Simulation summary

According to HSE06, Ca_Si in 4H-silicon carbide (4H polytype, charge 0, spin 1, on the quasi-cubic site of Si, about Cs symmetry, nucleus: Si with 4 C at 1.87 to 1.89 Å, 4.49 Å from the atom with the most spin, mean of 2 alike) has an atomic spin population (Voronoi partitioning) of 0.009 electrons, a l = 0 projected spin population in the atom's PAW sphere of 0.001 electrons, a PAW-sphere p spin population of the atom of 0.005 electrons and a d-projected spin magnetization within the atom's PAW sphere of 0.001 electrons.
At the DD-PBE0 on HSE06 geometries level, In on Hf's site next to Sc on Hf's site in monoclinic HfO2 [P21/c] (charge -1, spin 1/2, about C1 symmetry, nucleus: Sc with 7 O at 2.09 to 2.26 Å, part of the defect, 2.1 Å from the atom with the most spin) (remark: a lower, rearranged state exists) shows an atomic spin population (Voronoi partitioning) of -0.013 electrons.